Simulation summary

RuCl2(CO)3* → RuCl(CO)3* + Cl* on Ru(0001) precovered with 23.6 B/nm², simulation cell of 1.02 nm² in the surface plane by harmonic transition-state theory on RPBE//rev-vdW-DF2 (remark: the layer has a lower arrangement that the search missed; the saddle has no imaginary mode on a rigid slab; the search may have missed a lower arrangement of the layer; may be too fast, as any rise to the separated fragments isn't counted; further bonds break past the saddle) => log10 of the reaction probability per collision from the gas (300 °C) 0.0
ditantalum carbide [P-3m1], boron trapped by the tantalum vacancy, B neighbouring 1 C and 4 Ta, vacancy creation included, B from B<sub>2</sub>H<sub>6</sub> precursor giving off H<sub>2</sub>, Ta removed to its elemental phase by RPBE on rescaled r2SCAN geometries (remark: not checked against measurements) => solution energy (without zero-point energy) 4.23 eV, solution energy (with zero-point energy from r2SCAN) 3.89 eV
HI* dissociation into H* and I* on CO-covered Ir(111) (CO coverage 7.8 nm⁻²), slab cell with a surface area of 1.03 nm² by harmonic transition-state theory on RPBE//rev-vdW-DF2 (remark: the layer rearranges into a higher form than its reference, and a lower one may exist; an adsorbed state may be short-lived; the saddle is mainly another motion than the bond's breaking; the reactant is unbound in this method, so this means little) => log10 of the forward rate constant in s⁻¹ (200 °C) 11.2, log10 of the forward rate constant in s⁻¹ (300 °C) 11.4, log10 of the forward rate constant in s⁻¹ (400 °C) 11.6
a-GaZnO (Ga:Zn = 1:2), O atom (neighbours Ga at 1.84 Å (which has 4 O), Zn at 1.87 Å (4 O), Zn at 1.99 Å (4 O); 2.63 Å from the defect) at an O vacancy (charge +2; the missing O was bonded to 1 Ga and 2 Zn; nearest metals Zn at 2.1 Å, Ga at 2.5 Å, Zn at 2.5 Å, Ga at 2.6 Å and Ga at 3.7 Å), spectrum broadened by 1 eV, photon energies calibrated using the experimental ZnO peak by r2SCAN with a full core hole (remark: such values missed their lab check; a learned potential made the glass) => onset of the O K-edge absorption (where the cross-section reaches 0.25 Mb) 532.25 eV, centroid of the O K-edge absorption (over 528 to 548 eV) 538.64 eV, peak energy of the O K-edge absorption (1st of 3 peaks) 533.7 eV, peak energy of the O K-edge absorption (2nd of 3 peaks) 536.7 eV, peak energy of the O K-edge absorption (3rd of 3 peaks) 544.3 eV